DFT results

crystal & case & theory & remark & vertical level above valence band of 4H-SiC (charge -1 to -2) [eV] & relaxation energy after the vertical transition (charge -1 to -2) [eV] & vertical level above valence band of 4H-SiC (charge -2 to -1) [eV] & relaxation energy after the vertical transition (charge -2 to -1) [eV] & mass-weighted displacement ΔQ between the charge states (-1/-2) [amu^½ Å] \\
\hline
interstitial C near the interface of SiO2 on the polar faces of 4H-SiC & 0.9 Å into the amorphous SiO2 from interface 1, the Si face, (0001), of 4H-SiC against SiO2, bonded to 1 C + 1 O + 1 Si at charge +2, bonded to 1 C + 2 Si at charge -2 & HSE06 & one site in one model; the defect moves or rebonds away from this site; this method missed its lab check & 3.59 & 0.48 & 2.27 & 0.84 & 2.0 \\